Computed values

Q: What does r2SCAN give for NbMoS$_{4}$ in P-6m2?
A: The density of states within about 0.2 eV of the Fermi level is 0.417 states/eV per atom.

Task: estimate the PBE result for RuAl in P-6m2 (cell parameters taken from RuIr).
Answer: density of states within about 0.2 eV of the Fermi level 0.813 states/eV per atom

Task: estimate the PBE result for Ru3Pt in P-6m2.
Answer: density of states within about 0.2 eV of the Fermi level 1.047 states/eV per atom

Q: What does LDA give for Ru$_{2}$Rh in C2/c?
A: The density of states within about 0.2 eV of the Fermi level is 0.928 states/eV per atom.

Q: What does PBEsol give for tetragonal SrRuO$_{3}$ in I4/mcm?
A: The density of states within about 0.2 eV of the Fermi level is 0.506 states/eV per atom, the spin polarisation near the Fermi level is -22.87 % and the largest spin moment on one atom is 0.935 μB.
Experimentally, SrRuO3 (perovskite, Pnma) has an ordered moment of 1.4 μB (for Ru, neutron diffraction).

Task: estimate the rSCAN result for TiNbO$_{4}$ in I-4m2 (under biaxial strain of +2.4% in the (001) plane).
Answer: density of states within about 0.2 eV of the Fermi level 0.622 states/eV per atom

Task: estimate the rSCAN result for cubic perovskite SrCoO3 in Pm-3m (-3% biaxial strain in the (001) plane, other dimensions held).
Answer: density of states within about 0.2 eV of the Fermi level 0.567 states/eV per atom, spin polarisation near the Fermi level -72.80 %, largest spin moment on one atom 2.068 μB, energy relative to the unstrained cell 26.14 meV/atom and mean in-plane stress, positive in tension -13.90 GPa
In experiments on SrCoO3 (cubic perovskite, Pm-3m), the ordered moment is 2.5 μB (single crystal, for Co, high-pressure synthesis).

Q: What does LDA give for PdAuBi$_{4}$Sb$_{4}$ in C222?
A: The density of states within about 0.2 eV of the Fermi level is 0.540 states/eV per atom.